Calculated properties

According to TASK, missing O atom near the interface of amorphous Al2O3 with amorphous SiO2 (within non-crystalline Al2O3, 0.6 Å from interface no. 1) (remark: one site in one model; shallow levels aren't counted; a lower structure may be missing) has an equilibrium charge state for EF = E_VBM of a-Al2O3 of 2 e and an equilibrium charge state at EF = EC in a-Al2O3 of 0.00 e.
At the r²SCAN on r²SCAN+rVV10 geometries level, intact adsorbed TiF4 on bare Ir(111) slab (surface concentration Γ = 0.98 nm⁻²) shows a work function of the adsorbate-covered surface of 6.23 eV.
At the PBE0-D3(BJ)//ωB97X-D3(BJ) level, gaseous BiPh3 (name: triphenylbismuth) (remark: not checked against measurements) shows a first vertical ionization energy of 7.83 eV and an adiabatic ionization potential of 7.47 eV.
According to ωB97X-D3(BJ), the transition state of the gas-phase reaction HN(CH3)2 + Si(OH)3(Si(OH)3) → SiH(OH)3 + Si(OH)3(N(CH3)2) (singlet path, step 1 of 2; second reactant: a molecular model of an oxygen vacancy, which is an Si-Si bond; surface modeled: silica) has a silicon–nitrogen distance for the bond that the reaction forms of 1.88 Å and a Si–N Mayer BO (bond made in the reaction) of 0.77.
At the r²SCAN+rVV10 level, polar orthorhombic (Pca21) HfO2 with Y on 6.25% of the cation sites and Nb on 6.25% of the cation sites ((001) film at 0% biaxial strain, one quasi-random Hf28Y2Nb2O64 cell, single domain, axis 1 the long one and 3 along the polarization as counted from fluorite) (remark: not checked against measurements) shows a piezoelectric stress constant e33 of -1.45 C m⁻², a piezoelectric stress constant e31 of -1.72 C m⁻², a piezoelectric stress constant e32 of -1.52 C m⁻², a piezoelectric stress constant e15 of -0.24 C m⁻² and a piezoelectric stress constant e24 of 0.69 C m⁻².
At the r²SCAN-D4/SMD//B3LYP-D4 level, water attack facilitated by HF(aq) on the SiN_x model cluster Si(NH2)3-N(SiH3)2 with rupture of the Si–N bond (3 additional explicit water molecules, 1 M etchant, associative mechanism) (remark: this method missed its lab check; the change with temperature is unreliable; probably overstates the barrier, as another protonated group would leave first; ωB97M-V's Si-N barriers are far below those from measured etch rates) shows a log10 of the reaction rate per bond in 1/s from the Eyring equation at 80 °C with 1 M etchant of 0.4.
At the r²SCAN level, an O atom (bonded to 3 In and 1 Zn; 3.98 Å from the defect) at interstitial H (charge -1; as H on metal; nearest metals In at 1.9 Å, In at 2.0 Å, Ga at 2.7 Å, Ga at 2.8 Å and Zn at 3.0 Å) in amorphous InGaZnO4 generated with a cooling rate of 3 K/ps (remark: not checked against measurements; a learned potential made the glass; usually not the lowest form at this charge; without the cell's charged background, about 0.2 eV higher per unit of positive charge; with the core hole its sign may differ) shows an initial-state O 1s core-level shift (CLS) from the mean O binding energy in the defect-free film of -0.03 eV and an O 1s BE shift (initial state only, same atom, defective minus pristine) of -0.09 eV.
According to r²SCAN, a Si dangling bond (backed by two O and one Si) near the interface of SiO2 on Si(110) (1.4 Å into the amorphous SiO2 from interface 1, total charge 0, reaction: Si• + H2O → Si-OH + H) (remark: one path at one site in one model; the released atom ends up bonded, not free; an end point may not be fully relaxed; more than one step, with one saddle converged; the path dips below its start; only H's modes are counted; not checked against measurements) has a ΔE_ZPE‡ (forward, H) of -0.232 eV, a change in forward barrier height due to zero-point energy, deuterated of -0.164 eV, a ZPE correction to the reverse activation energy (H) of -0.045 eV, a ZPE(transition state) − ZPE(final state) for deuterium of -0.032 eV, a zero-point energy correction to the reaction energy, with hydrogen of -0.188 eV and a zero-point energy correction to the reaction energy, with deuterium of -0.133 eV.